Calculated properties

Crystal, Symmetry, Method, Result
rhombohedral Sr7CaYFe, R-3m, DFT (r2SCAN), ΔHf 0.02 eV/atom
KSrRh4As4, P4/mmm, DFT (r2SCAN), ΔHf -0.79 eV/atom
orthorhombic EuPtAl2, Cmcm, DFT (r2SCAN), modulus of rigidity 40 GPa; E-modulus 100 GPa
rhombohedral KTlAl2O4, R3, DFT (r2SCAN), volume 14.7 Å^3/atom
cubic potassium hexahydridosilicate (K2SiH6), Fm-3m, DFT (PBE), ΔHf -0.17 eV/atom
trigonal YZrO2N, P-3m1, DFT (r2SCAN), volumetric mass density 5.88 g/cm^3; decomposition energy (negative if stable) 115 meV atom⁻¹; cohesion energy 7.10 eV/atom
monoclinic Li2Co3O6, C2/m, DFT (r2SCAN), volumetric mass density 4.99 g/cm^3; decomposition energy (negative if stable) 16 meV atom⁻¹; cohesion energy 4.71 eV/atom; electronic DOS g(EF) 0.22 per eV per atom
trigonal LuCuS2, P3m1, an optimally tuned hybrid with spin-orbit coupling, calculated bandgap 2.58 eV